Computed values

crystal	symmetry	theory	formation energy [eV/atom]
orthorhombic NaCaBi	Pnma	r2SCAN	-0.84